Calculated properties

We ran GGA-PBEsol on substitutional Ni on the W sublattice at the (211) twin boundary in C11b WSi₂ (solute concentration at the boundary of 1 atom/0.85 nm²) (remark: not checked against measurements) and found that its segregation energy at the most stable site, relative to a substitutional site in bulk WSi₂ (negative = favorable segregation) is -0.78 eV.